Calculated properties

We ran DFT-r2SCAN on V2Mo5 in C2/m and found that its Drude plasma energy is 7.1 eV, its vF,rms is 0.74 ×10⁶ m/s, its electron–phonon coupling-weighted log-average phonon energy ħω_log is 25 meV, its coupling-weighted RMS phonon energy is 27 meV, its electron-phonon coupling constant λ times mean square phonon energy is 200 meV² and its median phonon energy weighted by α²F(ω)/ω is 27 meV.